Relaxed structures from a DFT study of the reaction Cl* → Cl(g) (desorption of a radical) at a surface C atom on otherwise H-covered diamond(111)

They can include metastable forms and reference structures, such as a clean host or a free molecule. Learned potentials proposed many of the starting structures, and made any amorphous part.

A slab (C96ClH31), relaxed in r2SCAN+rVV10 with the first 48 atoms held:
128
Lattice="10.0618 0 0 -5.0309 8.7138 0 0 0 20" pbc="T T F"
H 1.258 0.726 6
H 3.773 0.726 6
H 6.289 0.726 6
H 8.804 0.726 6
H 0 2.905 6
H 2.515 2.905 6
H 5.031 2.905 6
H 7.546 2.905 6
H -1.258 5.083 6
H 1.258 5.083 6
H 3.773 5.083 6
H 6.289 5.083 6
H -2.515 7.261 6
H 0 7.261 6
H 2.515 7.261 6
H 5.031 7.261 6
C 1.258 0.726 7.08
C 3.773 0.726 7.08
C 6.289 0.726 7.08
C 8.804 0.726 7.08
C 0 2.905 7.08
C 2.515 2.905 7.08
C 5.031 2.905 7.08
C 7.546 2.905 7.08
C -1.258 5.083 7.08
C 1.258 5.083 7.08
C 3.773 5.083 7.08
C 6.289 5.083 7.08
C -2.515 7.261 7.08
C 0 7.261 7.08
C 2.515 7.261 7.08
C 5.031 7.261 7.08
C 0 0 7.593
C 2.515 0 7.593
C 5.031 0 7.593
C 7.546 0 7.593
C -1.258 2.179 7.593
C 1.258 2.179 7.593
C 3.773 2.179 7.593
C 6.289 2.179 7.593
C -2.515 4.357 7.593
C 0 4.357 7.593
C 2.515 4.357 7.593
C 5.031 4.357 7.593
C -3.773 6.535 7.593
C -1.258 6.535 7.593
C 1.258 6.535 7.593
C 3.773 6.535 7.593
C 0 0 9.133
C 2.515 0 9.136
C 5.031 0 9.133
C 7.546 0 9.133
C -1.258 2.179 9.133
C 1.258 2.178 9.136
C 3.773 2.179 9.136
C 6.289 2.179 9.133
C -2.515 4.357 9.132
C 0 4.357 9.136
C 2.515 4.357 9.136
C 5.031 4.357 9.136
C -3.773 6.535 9.132
C -1.258 6.535 9.132
C 1.258 6.535 9.133
C 3.773 6.535 9.133
C -0.001 1.452 9.647
C 2.515 1.456 9.649
C 5.032 1.452 9.646
C 7.546 1.452 9.646
C -1.259 3.631 9.645
C 1.261 3.629 9.65
C 3.77 3.629 9.65
C 6.289 3.631 9.645
C -2.516 5.809 9.645
C -0.001 5.81 9.645
C 2.515 5.81 9.647
C 5.031 5.81 9.645
C -3.774 7.987 9.645
C -1.257 7.987 9.645
C 1.258 7.988 9.646
C 3.773 7.988 9.646
C 2.516 1.446 11.21
C -0.002 1.451 11.192
C 5.033 1.451 11.192
C 7.546 1.453 11.192
C -1.259 3.632 11.189
C 1.252 3.634 11.21
C 3.779 3.634 11.21
C 6.29 3.631 11.189
C -2.515 5.809 11.192
C -0.001 5.81 11.189
C 2.515 5.811 11.192
C 5.032 5.81 11.189
C -3.773 7.986 11.189
C -1.258 7.986 11.189
C 1.258 7.988 11.192
C 3.773 7.988 11.192
C 1.252 0.719 11.684
C 3.779 0.72 11.684
C 6.289 0.726 11.68
C 8.804 0.726 11.68
C -0.009 2.903 11.684
C 2.516 2.905 11.678
C 5.04 2.903 11.684
C 7.546 2.906 11.678
C -1.258 5.083 11.678
C 1.255 5.091 11.684
C 3.776 5.091 11.684
C 6.289 5.083 11.678
C -2.515 7.261 11.678
C -0.001 7.261 11.678
C 2.515 7.262 11.68
C 5.032 7.261 11.678
H 1.246 0.707 12.783
H 3.785 0.707 12.783
H 6.288 0.727 12.784
H 8.805 0.727 12.784
H -0.022 2.904 12.783
H 5.053 2.904 12.783
H 7.546 2.908 12.782
H -1.256 5.082 12.782
H 1.247 5.103 12.783
H 3.784 5.103 12.783
H 6.287 5.082 12.782
H -2.515 7.264 12.782
H -0.003 7.26 12.782
H 2.515 7.261 12.784
H 5.033 7.26 12.782
Cl 2.515 2.905 13.553
